Simulation summary

crystal; space group; system; functional; result
cubic LaPbAlNbO₆; F-43m, #216; (001) plane strained biaxially by -1.5%; r2SCAN; average volume per atom 11.9 Å³/atom
orthorhombic Zn₅SSe₂Te₂; Imm2, #44; [100] axis strained by -2.4%, remaining dimensions unchanged; CHGNet 0.3.0 (machine-learned potential); "elastic strain energy 2.622 meV atom⁻¹; axial stress under uniaxial loading (tensile positive) -1.396 GPa"